Q: What does r2SCAN with HSE06 band edges give for Mg on Cu's site in Cu2ZnSiS4 (space group Pc) (site 2a at 0 0.15 0, in the growth that favours it most) (remark: further charges may be stable)?
A: The defect formation energy at mid-gap is 1.12 eV.

Q: What does r2SCAN give for a (001)-oriented La5Rh4 surface (space group Pnma) (terminated by 2 La over 2 La and Rh)?
A: The directionally averaged tensile surface stress is 1.5 N/m.

Q: What does r2SCAN+rVV10 with HSE06 band edges give for the point defect Br_Cl in Mg2BrCl3 (space group R-3m)?
A: The (+/0) donor level above the valence band is 0.80 eV and the (+/0) donor level below the conduction band is 5.72 eV.

Q: What does r2SCAN give for a dilute Ge solute in Fe2P-type Pd2Si (remark: it replaces Si; with a chemical potential of -1.28 eV for the replaced atom)?
A: The solution energy relative to the elemental solute is -0.91 eV.

Q: What does r2SCAN+rVV10 give for the (001) surface of CH3CoNa3O7P2 (space group P21/m) (ending in 2 Na over O, from the bulk band edges)?
A: The ionization potential is 2.27 eV.

Q: What does r2SCAN with HSE06 band edges give for the point defect v_Hf in CuScHfS4 (space group Imma) (defect formation energy minimized over growth conditions) (remark: further charges may be stable)?
A: The defect formation energy at mid-gap is 3.14 eV.

Q: What does r2SCAN+U give for a (10-14)-oriented Cr2(SO4)3 surface (space group R-3) (terminated by O over CrO2, from the bulk band edges)?
A: The conduction band minimum below the vacuum level is 4.28 eV.

Task: estimate the r2SCAN result for a (001)-oriented Na4OI2 surface (space group I4/mmm) (terminated by I over Na).
Answer: directionally averaged tensile surface stress 0.3 N/m

Q: What does HSE06 give for a (10-1)-oriented K3La(AsO4)2 surface (space group P2_1) (terminated by O over KO2, from the bulk band edges)?
A: The ionization potential is 6.95 eV.

Q: What does HSE06 give for a random alloy of Zr0.375Hf0.625SiO4 (space group I4_1/amd)?
A: The theoretical E_g (with SOC) is 6.61 eV.

Q: What does r2SCAN with HSE06 band edges give for the point defect Cu_Zn in stannite-type CuZn2GaSe4 (defect formation energy minimized over growth conditions) (remark: further charges may be stable)?
A: The defect formation energy at mid-gap is -0.01 eV.

Task: estimate the r2SCAN with HSE06 band edges result for the point defect v_O in Y2Mo3O12 (space group Pba2) (multiplicity 4, Wyckoff letter c, fractional position 0.01, 0.37, 0.43) (remark: further charges may be stable).
Answer: unpaired electron count at charge +2 0.00, unpaired electron count at charge +1 1 and unpaired electron count at charge 0 0.00